DFT results

formula	symmetry	functional	shear modulus [GPa]	E [GPa]
triclinic bismuth vanadium oxide Bi3VO7	P-1	r²SCAN+rVV10	31	75